First-principles data

Task: estimate the PBE+rVV10L result for a tetragonal hafnium oxide(100) slab (space group P4$_2$/nmc) (9.0 Å film) (remark: doubtful: it includes the strain energy of another functional's geometry).
Answer: surface energy 1.7 J/m²